## AlBNAs (P-6m2)
PBE+D3(BJ) results
formation energy: -0.14 eV per atom

## Cd₄SSe₂Te (Pm, #6), +1.5% uniaxial strain along [010]
PBE results
V/N: 30.5 Å³ per atom

## CaI₂ (calcium iodide), two-dimensional (2D) nanosheet
PBEsol results
lowest optical phonon frequency at Γ (imaginary shown as negative): 67.96 cm-1

## α-MnO₂, spins alternating (001) planes
PBE+U results
remark: doubtful: it includes the strain energy of another functional's geometry
ΔE vs. FM start: 21.64 meV per Mn atom

## TiS₂ (titanium sulfide), two-dimensional (2D) nanosheet
GFN1-xTB (tight binding) results
remark: without LO-TO splitting
highest phonon wavenumber at q = 0 (without LO–TO splitting): 306 cm-1

## TiHfCN (P4/mmm, #123), -1.6% uniaxial strain along [001]
PET-OMAD-S (machine-learned potential) results
lowest optical phonon frequency at Γ (imaginary shown as negative): 227.9 cm-1

## CoAu2Cu (C2/m), at 3 GPa
PBEsol results
DOS within ~0.2 eV of EF: 0.998 states/eV per atom
spin polarization near EF: -72.18 %
maximum atom-resolved spin moment: 1.705 μB

## KSr₂AsCl₂ (P6̄m2, #187)
PBEsol results
V/N: 30.9 Å³ per atom

## CuCl (copper chloride) (I4₁/amd, #141)
PBEsol results
unit cell dimension a: 6.050 Å
cell parameter along the c axis: 8.834 Å
density: 4.067 g/cm³
⟨dNN⟩: 2.125 Å
shortest center-to-vertex distance in the Cu coordination polyhedron: 2.125 Å
first-shell Cu bond distance (max.): 2.125 Å
measured: CuCl (nantokite, F-43m): density 4.14 g/cm³ (measured specific gravity)

## Y₂FeSbO₇ (Imma, #74)
PBE+U results
maximum atom-resolved spin moment: 4.300 μB

## Co2PtNi (Cmmm), -2.25% uniaxial strain along [001]
SCAN results
DOS within ~0.2 eV of EF: 0.680 states/eV per atom
average vF: 4.348 10⁵ m/s
spin polarization near EF: -56.63 %
maximum atom-resolved spin moment: 1.984 μB

## Mn5CdSe (P4/mmm), +1.6% biaxial strain in the (001) plane
PBEsol results
unit cell dimension a: 3.881 Å
cell parameter along the c axis: 6.706 Å
density: 7.660 g/cm³
⟨dNN⟩: 2.512 Å
shortest center-to-vertex distance in the Cd coordination polyhedron: 2.703 Å
first-shell Cd bond distance (max.): 2.745 Å

## Sc₂YAlO₆ (scandium yttrium aluminum oxide) (P6̄m2, #187)
PBEsol results
formation energy: -3.31 eV per atom

## Cu₂InAlO₄ (copper indium aluminum oxide) (P3̄m1, #164), -1.6% biaxial strain in the (0001) plane
PBE results
calculated min. direct gap: 1.353 eV

## BaSrTi₂O₆ (barium strontium titanium oxide) (P4/mmm, #123), +3% uniaxial strain along [001]
PBE results
electron band mass: 0.59 m0

## intermetallic FeCo₂Pt₄ (R3̄m, #166)
PBEsol results
V/N: 13.5 Å³ per atom